Simulation summary

PBEsol run on monoclinic AuGaSe2 [C2, no. 5] finished: mean distance from the Ga site to its 4 nearest neighbours = 2.456 Å
r²SCAN+D3(BJ) run on monoclinic GaBiSe [P21/m, no. 11] finished: mean distance from the Ga site to its 4 nearest neighbours = 2.553 Å
HSE06 run on AgGaGeS4 [I-4] (remark: doubtful: two programs disagree under PBEsol) finished: mean distance from the Ga site to its 4 nearest neighbours = 2.294 Å